DFT (r2SCAN) run on tetragonal Mg2AuZn intermetallic [P4/mmm] finished: Au 5d orbital occupancy per atom = 9.8, centroid of the occupied Au 5d PDOS (EF = 0) = -5.20 eV, Zn 3d orbital occupancy per atom = 10, centroid of the occupied Zn 3d PDOS (EF = 0) = -7.70 eV
DFT (r2SCAN) run on Pd15AgBi4 [P4/mmm] finished: Bi 6p orbital occupancy per atom = 2.9, centroid of the occupied Bi 6p PDOS (EF = 0) = -4.70 eV
DFT (r2SCAN) run on rhombohedral Ti2Cr3Mn intermetallic [R-3m] finished: Ti 3d orbital occupancy per atom = 2.8, centroid of the occupied Ti 3d PDOS (EF = 0) = -1.64 eV, Cr 3d orbital occupancy per atom = 5.3, centroid of the occupied Cr 3d PDOS (EF = 0) = -1.97 eV, Mn 3d orbital occupancy per atom = 5.8, centroid of the occupied Mn 3d PDOS (EF = 0) = -2.28 eV
r2SCAN+rVV10 run on rhombohedral TeSe2 [R-3m] finished: Te 5s orbital occupancy per atom = 2.0, band center ε_5s − E_VBM of occupied Te states = -11.59 eV, Te 5p orbital occupancy per atom = 3.2, Se 4p orbital occupancy per atom = 4.4, band center ε_4p − E_VBM of occupied Se states = -2.64 eV
r2SCAN+rVV10 run on PuHBrCl [R3m] finished: Pu 6d orbital occupancy per atom = 2.0, Pu 5f orbital occupancy per atom = 5.3, band center ε_5f − E_VBM of occupied Pu states = -0.93 eV, H 1s orbital occupancy per atom = 1.0, band center ε_1s − E_VBM of occupied H states = -3.61 eV, Br 4p orbital occupancy per atom = 5.2
r2SCAN+U+rVV10 run on monoclinic NiFe2I8 (nickel iron iodide) [C2/m] finished: Ni 3d orbital occupancy per atom = 8.5, band center ε_3d − E_VBM of occupied Ni states = -3.78 eV, Fe 3d orbital occupancy per atom = 6.1, band center ε_3d − E_VBM of occupied Fe states = -5.46 eV, I 5p orbital occupancy per atom = 5.4, band center ε_5p − E_VBM of occupied I states = -1.62 eV
DFT (r2SCAN) run on monoclinic Y2MnGe2 (yttrium manganese germanide) [C2/m] finished: Y 4d orbital occupancy per atom = 2.1, centroid of the occupied Y 4d PDOS (EF = 0) = -2.25 eV, Mn 3d orbital occupancy per atom = 5.6, centroid of the occupied Mn 3d PDOS (EF = 0) = -3.16 eV, Ge 4s orbital occupancy per atom = 1.4, centroid of the occupied Ge 4s PDOS (EF = 0) = -8.99 eV
DFT (r2SCAN) run on TiNiPd6 [P4/mmm] finished: Ti 3d orbital occupancy per atom = 2.6, centroid of the occupied Ti 3d PDOS (EF = 0) = -2.57 eV, Ni 3d orbital occupancy per atom = 8.6, centroid of the occupied Ni 3d PDOS (EF = 0) = -2.47 eV, Pd 4d orbital occupancy per atom = 9.3, centroid of the occupied Pd 4d PDOS (EF = 0) = -2.95 eV